DFT results

According to PBEsol, a V_Ga⁰ center in hexagonal TbYGa₄ (P6/mmm, hexagonal) (supercell of 24 atoms) has a spin polarisation near the Fermi level of -61.67 % and a largest spin moment on one atom of 5.909 μB. According to PW91, a (110)-oriented film of NiFe (≈9-Å-thick layer, film plane {100} in the underlying cubic frame, outermost Fe exchanged for Mn) (remark: doubtful) has a spin polarisation near the Fermi level of -53.77 %. According to PBE, neutral interstitial vanadium in cubic VNiSi (F-43m, cubic) (supercell of 24 atoms) has a spin polarisation near the Fermi level of 41.24 %, a net spin moment of the cell of 5.792 μB and a largest spin moment on one atom of 0.925 μB. According to PBEsol, a (1 0 0)-oriented tetragonal CeCuSb₂ surface (P4/nmm, tetragonal) (4.3 Å thick film) has a spin polarisation near the Fermi level of 85.95 % and a largest spin moment on one atom of 0.832 μB. At the vdW-DF2 level, a neutral Ni vacancy in NiO (Fm-3m) (32-atom cell) shows a spin polarisation near the Fermi level of 2.16 %. According to LDA (VWN), a (1 1 1)-oriented L12 MnPt₃ surface (4.5 Å thick film) has a spin polarisation near the Fermi level of 2.29 % and a largest spin moment on one atom of 3.955 μB. At the LDA level, MnAsO4 (Cmcm) (remark: doubtful: the average over energy may be far from the value at the Fermi level itself, and can even change the other way) shows a spin polarisation near the Fermi level of 97.18 %. At the r²SCAN level, a nanosheet of NiGaS₂BrCl (remark: doubtful) shows a spin polarisation near the Fermi level of 33.94 %. At the PBEsol level, a (0 0 1)-oriented B20 manganese monogermanide surface (7.0 Å thick film) shows a spin polarisation near the Fermi level of 3.25 % and a largest spin moment on one atom of 2.863 μB. At the PBE level, a (1 1 0)-oriented tetragonal Fe₂CoNi surface (P4/mmm, tetragonal) (8.2 Å thick film) (remark: doubtful) shows a spin polarisation near the Fermi level of -65.31 %. According to WC, a (0 0 1)-oriented orthorhombic Cu₂MnSn surface (Cmcm, orthorhombic) (6.5 Å thick film) (remark: doubtful) has a spin polarisation near the Fermi level of -21.55 %. According to PBEsol, a Co_Ni center in tetragonal NiIrGe (P4/nmm, tetragonal) (doped with 25% cobalt) has a spin polarisation near the Fermi level of -13.01 %, a net spin moment of the cell of 1.623 μB and a largest spin moment on one atom of 0.983 μB. At the PBEsol level, a Br_S center (3-fold site) in tetragonal Mo₄AlS₈ (I-4m2, tetragonal) (1/16 substitution) (remark: doubtful: the result may owe much to the strain of another method's geometry) shows a spin polarisation near the Fermi level of -5.19 %. At the PBEsol level, a (1 1 0)-oriented tetragonal CoAgAl₂ surface (P4/mmm, tetragonal) (6.0 Å thick film) (remark: doubtful) shows a spin polarisation near the Fermi level of -21.92 % and a largest spin moment on one atom of 0.392 μB. At the PBEsol level, a (0 0 1)-oriented cubic FeRu surface (Fd-3m, cubic) (7.3 Å thick film) (remark: not the ground state) shows a spin polarisation near the Fermi level of -7.49 % and a largest spin moment on one atom of 2.436 μB. According to r2SCAN+rVV10, cubic nickel (Fm-3m, cubic) has a spin polarisation near the Fermi level of -77.05 % and a largest spin moment on one atom of 0.803 μB. When it is measured, the ordered moment is 0.6 μB (fcc, for Ni, 0 K, neutron diffraction). At the PBEsol level, a Mg_Ni⁰ center (site 2 of 2) in rhombohedral MgNi₄O₅ (R-3m, rhombohedral) (supercell of 40 atoms) shows a spin polarisation near the Fermi level of -19.89 % and a largest spin moment on one atom of 1.523 μB. At the PBEsol level, a Sb_Ge center in rhombohedral Co₃GeSnS₂ (R-3m, rhombohedral) (1/4 substitution) shows a spin polarisation near the Fermi level of 7.54 %, a net spin moment of the cell of 2.349 μB and a largest spin moment on one atom of 0.202 μB. At the PBE level, the (110) surface of Mn2NiAu (P4/mmm) (8.3 Å film) (remark: doubtful) shows a spin polarisation near the Fermi level of -41.20 %. At the PBEsol level, a (100)-oriented film of NiCu (≈8-Å-thick layer, film plane {111} in the underlying cubic frame, outermost Cu exchanged for Fe) shows a spin polarisation near the Fermi level of -67.14 %. According to revPBE, a (1 1 0)-oriented orthorhombic TiCoCu₂ surface (Pmmm, orthorhombic) (6.5 Å thick film) has a spin polarisation near the Fermi level of -18.54 %. At the PBE level, a (1 0 0)-oriented monoclinic Pd₂Ni₃ surface (C2/m, monoclinic) (3.7 Å thick film) shows a spin polarisation near the Fermi level of -77.67 % and a largest spin moment on one atom of 0.899 μB. According to PBEsol, a (001)-oriented film of copper (approx. thickness 14 Å, Co instead of the outermost Cu) has a spin polarisation near the Fermi level of -60.45 % and a largest spin moment on one atom of 1.819 μB. According to AM05, tetragonal TiNbO₄ (I-4m2, tetragonal) (remark: doubtful: the smearing may have much effect on the result) has a spin polarisation near the Fermi level of 13.84 % and a largest spin moment on one atom of 0.138 μB.